[r²SCAN+D3(BJ)] Bi2Sb2S2Te3Se (Cm, monoclinic): formation energy per atom = -0.26 eV/atom
[rVV10] Bi3AsSe6 (R3m): formation energy per atom = -0.29 eV/atom